We ran r²SCAN on SrPt3Rh4O12 (space group Im-3) and found that its unscreened plasma energy of the conduction electrons is 1.12 eV, its absorptance averaged over the solar spectrum in the opaque limit is 65 %, its VLT (10 nm film) is 42 % and its average interband ε₂ between 800 and 2500 nm is 14.

When Br1 Cs1 F3 Sb1 (space group P$\bar{1}$, No. 2) is calculated with r2SCAN shifted to the HSE06 gap, the RI at 589 nm (vibration direction 48° from a) is 1.66, the refractive index for 589 nm light polarised at an angle of 34° to the b-axis is 1.83 and the RI at 589 nm (27° from the c axis) is 1.84.

We ran r²SCAN on Ge1 H2 K3 N1 O3 (space group P$\bar{1}$, No. 2) and found that its number of electrons in occupied 2p states per O atom is 5.2, its oxygen 2p band centre (filled states only, valence band top at zero) is -1.02 eV, its number of electrons in occupied 2p states per N atom is 4.4, its nitrogen 2p band centre (filled states only, valence band top at zero) is -3.64 eV, its number of electrons in occupied 1s states per H atom is 0.4 and its hydrogen 1s band centre (filled states only, valence band top at zero) is -6.02 eV.

We ran r²SCAN on Pd3 Y3 Zn8 (space group Immm, No. 71) and found that its volume is 17.5 Å^3/atom.

When Au3 Bi1 Pd4 (space group I4/mmm, No. 139) is calculated with r²SCAN, the electric field gradient V$_{zz}$ at Pd is 4.73 ×10²¹ V/m², the η$_Q$(Pd) is 0.80, the Pd quadrupolar coupling constant C$_Q$ (absolute value) is 75.4 MHz, the highest Pd NQR frequency is 20.6 MHz, the electric field gradient V$_{zz}$ at Bi is 12.0 ×10²¹ V/m² and the η$_Q$(Bi) is 0.00.

We ran r2SCAN+rVV10 on Cl6 Li1 Rb1 Th1 (space group P$\bar{3}$1c, No. 163) and found that its mean Bader effective charge Q$_B$ of Rb is 0.89 e, its mean Bader effective charge Q$_B$ of Li is 0.92 e, its mean Bader effective charge Q$_B$ of Th is 2.63 e and its mean Bader effective charge Q$_B$ of Cl is -0.74 e.

We ran r2SCAN+U+rVV10 on I4 Mn1 V1 (space group P2/m, No. 10) and found that its formation enthalpy is -0.81 eV atom⁻¹.

When Cl8 Co2 K1 Rh1 (space group R$\bar{3}$, No. 148) is calculated with r2SCAN+U+rVV10, the net spin moment is 0.50 μB/atom.

When iridium-193 Mössbauer spectra of Cu1 Ir2 Rh6 (space group C2/m, No. 12) is calculated with r²SCAN, the isomer shift (IS) at the Ir site relative to Ir metal is 0.63 mm/s.

When Eu1 Mo1 O6 Sr2 (space group P2$_1$/c, No. 14) is calculated with r²SCAN, the formation enthalpy is -2.90 eV atom⁻¹.

We ran r²SCAN on Ba1 Np1 O6 Pr1 (space group P$\bar{3}$1c, No. 163) and found that its energy offset between the first and second valence bands is 0.08 eV.

We ran r2SCAN+rVV10 on Cl3 O1 Os1 (space group P4$_2$/mnm, No. 136) and found that its m$_e$* (DOS) is 9.1 m_0, its conduction-band effective DOS at 300 K is 6.9e+20 cm⁻³, its energy offset of the next same-spin conduction band is 0.00 eV, its effective mass of holes is 1.2 m_0, its m$_h$* (DOS) is 6.1 m_0 and its effective density of states for holes at T = 300 K is 3.8e+20 cm⁻³.

When Cs1 Cu1 La1 O3 (space group C2/m, No. 12) is calculated with r²SCAN, the m$_e$* (DOS) is 6.8 m_0, the conduction-band effective DOS at 300 K is 4.5e+20 cm⁻³, the energy offset of the next same-spin conduction band is 0.00 eV, the effective mass of holes is 0.83 m_0, the m$_h$* (DOS) is 5.3 m_0 and the effective density of states for holes at T = 300 K is 3e+20 cm⁻³.

We ran r2SCAN+U+rVV10 on I4 Mn1 Ni1 (space group R$\bar{3}$m, No. 166) and found that its m$_e$* (DOS) is 5.6 m_0, its conduction-band effective DOS at 300 K is 3.3e+20 cm⁻³, its energy offset of the next same-spin conduction band is 0.07 eV, its exchange splitting between the conduction band minima of the two spin channels is 1.07 eV, its effective mass of holes is 1.6 m_0 and its m$_h$* (DOS) is 2.3 m_0.

We ran r²SCAN on LaCu3Ga2 (space group Cmmm) and found that its volume is 16.6 Å^3/atom.

When Ni1 Rh2 Ru3 (space group P$\bar{1}$, No. 2) is calculated with HSE, the calculated bandgap is 0.00 eV.